ZnCdSn2P3As (space group P1), -1% biaxial strain in the (001) plane
functional: HSE06 hybrid DFT
longest Cd bond length in the first coordination shell: 2.628 Å
out-of-plane strain normal to (001): 1.020 %

ordered In0.5Al0.25Ga0.25As0.5Sb0.5 (space group Pm)
functional: optB88-vdW
lowest zone-centre optic mode frequency (negative when imaginary): 36.01 cm-1

ordered Mg0.4Zn0.6Se (space group R3m)
functional: DFT (PBEsol)
conduction-band effective mass: 0.12 mₑ

TaAu3 (space group P6_3/mmc), fixed TaRh3 cell
functional: LAK
theoretical VBM–CBM gap: 0.00 eV

CoI3 (space group R-3), at 4.5 GPa
functional: r2SCAN+rVV10
remark: without LO-TO splitting
highest-frequency Γ mode without LO–TO splitting: 260 cm-1

ordered Sn0.375Si0.125Ge0.5 (space group Amm2)
functional: SCAN
DOS within ~0.2 eV of EF: 0.061 states/eV per atom

K2CdCl4 (space group C2/m)
functional: r2SCAN meta-GGA
remark: doubtful
hole effective mass (harmonic mean over directions): 1.414 mₑ

LaCoSb2 (space group P4/nmm)
functional: r2SCAN meta-GGA
DOS within ~0.2 eV of EF: 0.538 states/eV per atom
degree of spin polarisation around EF: -28.50 %
largest local magnetic moment (spin contribution): 1.319 Bohr magnetons